compound, space group, method, V/N [Å^3/atom]
Zr5In3, Cmmm, HSE06, 22